formula  space group  case  functional  remark  energy of formation [eV per atom]
Sc2Cu2Al  Immm  -  DFT-r2SCAN  -  -0.38
FeCo2NiPd  P-1  P-1 order with 80% unlike pairs  DFT-r2SCAN  doubtful: it includes the strain energy of another functional's geometry  0.02
Ga₂SiO  I4̄2d  -  RPA@r2SCAN  -  -0.60
BiCu₃Te₄  I4̄2m  -  MACE-MPA-0 (machine-learned potential)  -  -0.08